DFT results

We ran DFT-r2SCAN on an O atom (neighbours Zn at 1.95 Å (which has 4 O), Zn at 2.12 Å (4 O), In at 2.19 Å (5 O), In at 2.35 Å (6 O); 2.2 Å from the defect) at an O vacancy (charge +2; the missing O was bonded to 1 In and 4 Zn; nearest metals Zn at 2.0 Å, Zn at 2.1 Å, Zn at 2.3 Å, In at 2.4 Å and Zn at 3.0 Å) in amorphous indium zinc oxide with an atomic In:Zn ratio of 1:3 (remark: not checked against measurements; a learned potential made the glass; includes a lasting rearrangement of the glass; without the cell's charged background, about 0.2 eV higher per unit of positive charge; with the core hole its sign may differ) and found that its initial-state ΔBE(O 1s) vs. the O mean in the defect-free film is 0.21 eV and its initial-state contribution to the O 1s binding energy shift, referenced to the same atom with no defect present is 0.95 eV.
We ran DFT-r2SCAN on an O atom (bonded to 1 In, 1 Ga and 1 Zn; 3.94 Å from the defect) at an O vacancy with two H 2.2 and 4.7 Å away (charge +2; as one H on metal and a hydroxyl; the missing O was bonded to 2 In, 1 Ga and 1 Zn; the metals nearest to the vacant site are Zn at 2.0 Å, Ga at 2.1 Å, In at 2.5 Å, In at 2.9 Å and Ga at 3.2 Å) in a-In–Ga–Zn–O with cation ratio In:Ga:Zn = 1:2:1 (remark: not checked against measurements; a learned potential made the glass; without the cell's charged background, about 0.2 eV higher per unit of positive charge; with the core hole its sign may differ) and found that its initial-state ΔBE(O 1s) vs. the O mean in the defect-free film is -0.13 eV and its initial-state contribution to the O 1s binding energy shift, referenced to the same atom with no defect present is -0.21 eV.
When an O atom (bonded to 3 Ga; 3.13 Å from the defect) at interstitial H (charge -1; as a hydroxyl; nearest metals Zn at 2.7 Å, In at 2.7 Å, In at 3.1 Å, Zn at 3.2 Å and Ga at 3.3 Å) in amorphous In-Ga-Zn oxide (In:Ga:Zn = 1:4:1) is calculated with DFT-r2SCAN (remark: not checked against measurements; a learned potential made the glass; metals trap two of the electrons, and in HSE06 such forms are almost never as stable as charge +1; without the cell's charged background, about 0.2 eV higher per unit of positive charge; with the core hole its sign may differ), the initial-state ΔBE(O 1s) vs. the O mean in the defect-free film is 0.60 eV and the initial-state contribution to the O 1s binding energy shift, referenced to the same atom with no defect present is 0.02 eV.
When an O atom (bonded to 2 In and 1 Ga; 2.62 Å from the defect) at interstitial H (charge -1; as a hydroxyl; nearest metals Ga at 2.3 Å, In at 2.4 Å, Ga at 2.6 Å, In at 2.6 Å and In at 3.4 Å) in amorphous indium gallium oxide with an atomic In:Ga ratio of 3:1 is calculated with DFT-r2SCAN (remark: not checked against measurements; a learned potential made the glass; it may ionize in a larger cell; metals trap two of the electrons, and in HSE06 such forms are almost never as stable as charge +1; without the cell's charged background, about 0.2 eV higher per unit of positive charge; with the core hole its sign may differ), the initial-state ΔBE(O 1s) vs. the O mean in the defect-free film is 0.14 eV and the initial-state contribution to the O 1s binding energy shift, referenced to the same atom with no defect present is 0.00 eV.
When an O atom (bonded to 3 Ga; 3.23 Å from the defect) at an O vacancy (charge 0; the missing O was bonded to 2 Ga and 1 Zn; nearest metals Ga at 1.5 Å, Ga at 1.6 Å, Zn at 3.3 Å, Ga at 3.3 Å and Ga at 3.5 Å) in amorphous gallium zinc oxide with an atomic Ga:Zn ratio of 2:1 is calculated with DFT-r2SCAN (remark: not checked against measurements; a learned potential made the glass; with the core hole its sign may differ), the initial-state ΔBE(O 1s) vs. the O mean in the defect-free film is -0.24 eV and the initial-state contribution to the O 1s binding energy shift, referenced to the same atom with no defect present is -0.22 eV.
When an O atom (bonded to 2 In and 2 Zn; 3.57 Å from the defect) at interstitial H (charge +1; as a hydroxyl; nearest metals Zn at 2.4 Å, In at 2.6 Å, In at 2.8 Å, In at 2.9 Å and In at 3.0 Å) in amorphous indium zinc oxide with an atomic In:Zn ratio of 2:1 is calculated with DFT-r2SCAN (remark: not checked against measurements; a learned potential made the glass; the structure isn't a minimum in HSE06; without the cell's charged background, about 0.2 eV higher per unit of positive charge; with the core hole its sign may differ), the initial-state ΔBE(O 1s) vs. the O mean in the defect-free film is 0.50 eV and the initial-state contribution to the O 1s binding energy shift, referenced to the same atom with no defect present is 0.21 eV.
When an O atom (bonded to 2 In and 1 Ga; 2.82 Å from the defect) at an O vacancy holding one H (charge -1; as H on metal; the missing O was bonded to 2 In, 1 Ga and 1 Zn; nearest metals In at 1.7 Å, Zn at 2.2 Å, Ga at 2.3 Å, In at 3.1 Å and Ga at 3.4 Å) in amorphous In-Ga-Zn oxide (In:Ga:Zn = 2:3:1) is calculated with DFT-r2SCAN (remark: not checked against measurements; a learned potential made the glass; it may ionize in a larger cell; metals trap two of the electrons, and in HSE06 such forms are almost never as stable as charge +1; without the cell's charged background, about 0.2 eV higher per unit of positive charge; with the core hole its sign may differ), the initial-state ΔBE(O 1s) vs. the O mean in the defect-free film is 0.00 eV and the initial-state contribution to the O 1s binding energy shift, referenced to the same atom with no defect present is 0.14 eV.
When an O atom (bonded to 2 In and 1 Ga; 2.98 Å from the defect) at interstitial H (charge -1; as H on metal; nearest metals Ga at 1.5 Å, In at 2.5 Å, Ga at 2.6 Å, Ga at 3.1 Å and In at 3.4 Å) in amorphous indium gallium oxide with an atomic In:Ga ratio of 2:1 is calculated with DFT-r2SCAN (remark: not checked against measurements; a learned potential made the glass; usually not the lowest form at this charge; includes a lasting rearrangement of the glass; without the cell's charged background, about 0.2 eV higher per unit of positive charge; with the core hole its sign may differ), the initial-state ΔBE(O 1s) vs. the O mean in the defect-free film is -0.03 eV and the initial-state contribution to the O 1s binding energy shift, referenced to the same atom with no defect present is 0.35 eV.
When an O atom (bonded to 3 Ga; 2.39 Å from the defect) at interstitial H (charge +1; as a hydroxyl; nearest metals Ga at 2.3 Å, Ga at 2.6 Å, Ga at 2.7 Å, Ga at 2.7 Å and Ga at 2.9 Å) in a-Ga₂O₃ is calculated with DFT-r2SCAN (remark: not checked against measurements; a learned potential made the glass; without the cell's charged background, about 0.2 eV higher per unit of positive charge; with the core hole its sign may differ), the initial-state ΔBE(O 1s) vs. the O mean in the defect-free film is -0.29 eV and the initial-state contribution to the O 1s binding energy shift, referenced to the same atom with no defect present is 0.12 eV.
We ran DFT-r2SCAN on an O atom (bonded to 2 Ga and 1 Zn; 2.93 Å from the defect) at interstitial H (charge -1; as H on metal; nearest metals Ga at 1.6 Å, Zn at 1.7 Å, Zn at 2.7 Å, Ga at 2.7 Å and Ga at 3.2 Å) in amorphous Ga-Zn oxide (Ga:Zn = 1:1) (remark: not checked against measurements; a learned potential made the glass; usually not the lowest form at this charge; includes a lasting rearrangement of the glass; without the cell's charged background, about 0.2 eV higher per unit of positive charge; with the core hole its sign may differ) and found that its initial-state ΔBE(O 1s) vs. the O mean in the defect-free film is 0.05 eV and its initial-state contribution to the O 1s binding energy shift, referenced to the same atom with no defect present is 0.10 eV.
We ran DFT-r2SCAN on an O atom (of a hydroxyl; neighbours Ga at 1.91 Å (which has 5 O), Ga at 1.91 Å (6 O); H at 0.971 Å; 0.97 Å from the defect) at interstitial H (charge +1; as a hydroxyl; nearest metals Ga at 2.3 Å, Ga at 2.4 Å, Ga at 2.7 Å, Ga at 2.9 Å and Ga at 3.1 Å) in amorphous Ga-Zn oxide (Ga:Zn = 5:1) (remark: not checked against measurements; a learned potential made the glass; without the cell's charged background, about 0.2 eV higher per unit of positive charge; with the core hole its sign may differ) and found that its initial-state ΔBE(O 1s) vs. the O mean in the defect-free film is 0.27 eV and its initial-state contribution to the O 1s binding energy shift, referenced to the same atom with no defect present is 1.77 eV.
When an O atom (bonded to 4 In; 2.55 Å from the defect) at interstitial H (charge -1; as a hydroxyl; nearest metals Ga at 2.5 Å, In at 2.7 Å, In at 2.9 Å, In at 2.9 Å and In at 3.0 Å) in amorphous In-Ga-Zn oxide (In:Ga:Zn = 3:2:1) is calculated with DFT-r2SCAN (remark: not checked against measurements; a learned potential made the glass; it may ionize in a larger cell; metals trap two of the electrons, and in HSE06 such forms are almost never as stable as charge +1; includes a lasting rearrangement of the glass; without the cell's charged background, about 0.2 eV higher per unit of positive charge; with the core hole its sign may differ), the initial-state ΔBE(O 1s) vs. the O mean in the defect-free film is -0.04 eV and the initial-state contribution to the O 1s binding energy shift, referenced to the same atom with no defect present is -0.15 eV.